Computed values

We ran r2SCAN+D3(BJ) on monoclinic Cu₂Te [C2/m, monoclinic] and found that its B0 is 44 GPa.
We ran HSE06 hybrid DFT on tetragonal BaZrSe₃ [I4/mcm, tetragonal] and found that its B0 is 64 GPa.
We ran PET-OMat-S (machine-learned potential) on orthorhombic La₃Pd₂Ge₂ [Immm, orthorhombic] and found that its B0 is 63 GPa.
When Mn4CuTe8 [F-43m] is calculated with DFT (PBEsol), the B0 is 39 GPa.
We ran PET-OMat-S (machine-learned potential) on tetragonal Sc₈Ru₂ZnHg [I4/mmm, tetragonal] and found that its B0 is 70 GPa.
When hexagonal RuPt₂CoGe₂ [P6̄m2, hexagonal] is calculated with r2SCAN meta-GGA, the B0 is 222 GPa.
We ran rev-vdW-DF2 on triclinic TlHO [P1̄, triclinic] and found that its B0 is 19 GPa.
We ran SevenNet-0+D3(BJ) (machine-learned potential) on LuGaO3 [Imma] and found that its B0 is 180 GPa.
We ran r2SCAN meta-GGA on CsMg3CdP3 [Pmm2] (on the lattice of CsMg3CdAs3) and found that its B0 is 24 GPa.
When VCu [Pm-3m] (on the lattice of VRu) is calculated with r2SCAN meta-GGA, the B0 is 145 GPa.
We ran DFT (PBEsol) on tetragonal LuFeNSe [P4/mmm, tetragonal] (remark: not the ground state) and found that its B0 is 116 GPa.
We ran HSEsol on cubic Re₃Si [Fm3̄m, cubic] (constrained to the Ti₃Si lattice) and found that its B0 is 233 GPa.
When trigonal Sr₂CdZnO₂Se₂ [P3m1, trigonal] (constrained to the Sr₂CdZnO₂S₂ lattice) is calculated with DFT (PBEsol), the B0 is 83 GPa.
We ran DFT (PBEsol) on Fe4Ni3Mn [Pmmm] (remark: doubtful) and found that its B0 is 200 GPa.
When tetragonal Ti₃Mo₄ [I4/mmm, tetragonal] is calculated with r2SCAN meta-GGA, the B0 is 180 GPa.
When orthorhombic C₂Cl₄N₃As [Cmcm, orthorhombic] is calculated with rVV10, the B0 is 14 GPa.
We ran DFT-LDA on cubic Rb₃CrH₆ [Fm3̄m, cubic] and found that its B0 is 29 GPa.
We ran DFT (PBEsol) on MnPt3O6 [Cmmm] (remark: not the ground state) and found that its B0 is 216 GPa.
We ran DFT (PBEsol) on orthorhombic Rh₅RuAl₆ [Cmmm, orthorhombic] and found that its B0 is 215 GPa.
When half-Heusler HfPtPb [F-43m] is calculated with HSE06 hybrid DFT, the B0 is 144 GPa.
When monoclinic CoTeCl [P2₁/m, monoclinic] is calculated with rev-vdW-DF2, the B0 is 36 GPa.
We ran MACE-MPA-0 (machine-learned potential) on HfTi2GeO8 [Cmmm] and found that its B0 is 198 GPa.
We ran HSE06 hybrid DFT on trigonal MgCdBe₂Se₄ [P3m1, trigonal] and found that its B0 is 61 GPa.
When trigonal CsLiZrF₆ [P3̄1c, trigonal] is calculated with PET-MAD-S 1.6+D3(BJ) (machine-learned potential), the B0 is 28 GPa.
When tetragonal TaIr₂Al₅ [I4/mmm, tetragonal] (constrained to the TaCo₂Al₅ lattice) is calculated with PET-OMat-S (machine-learned potential), the B0 is 228 GPa.
When tetragonal Ni₅Pd₂Zn [I4/mmm, tetragonal] is calculated with MACE-MPA-0 (machine-learned potential), the B0 is 174 GPa.
When YPt2B2C [I4/mmm] is calculated with DFT (PBEsol), the B0 is 222 GPa.
When NiCu2 [Cmcm] is calculated with r2SCAN meta-GGA, the B0 is 184 GPa.
We ran DFT (PBEsol) on tetragonal FeNiAl₂ [P4/mmm, tetragonal] and found that its B0 is 184 GPa.
We ran PET-OMat-S (machine-learned potential) on Na2MnS2 [Ibam] (remark: not the ground state) and found that its B0 is 29 GPa.
When monoclinic InScTl₂Se₄ [P2/m, monoclinic] is calculated with DFT (PBEsol), the B0 is 48 GPa.
We ran MACE-MPA-0 (machine-learned potential) on Ba2TaGeO6 [P4/mmm] and found that its B0 is 115 GPa.